Calculated properties

Within rev-vdW-DF2, CoCl on the Al-precovered (14.3 atoms nm⁻²), Al/Co-terminated CoAl(110) surface (0.91 nm² cell) (remark: the surface itself rearranges; an adsorbed state may be short-lived) is found to have a shortest Co–Al bond length between adsorbate and surface of 2.25 Å, a shortest Cl–Al bond length between adsorbate and surface of 2.27 Å and an adsorbate Co–Cl bond length of 2.30 Å.